Calculated properties

We ran revPBE on cubic CdS in #216 and found that its length of lattice vector a is 5.985 Å. Experiment gives it a = 5.83 Å (zincblende, 300 K).